Computed values

rhombohedral tungsten disulfide, uniaxial ε_[11-20] = +1.6%, ε⊥ = 0 by optB88-vdW -> E(ε) − E(0) 3.371 meV per atom, stress along the uniaxial loading direction (positive for tension) 3.591 GPa